Calculated properties

At the r2SCAN+U, with HSE06's ε∞ level, Ti₆O₁₁ (space group P1) shows an εs of 39.8.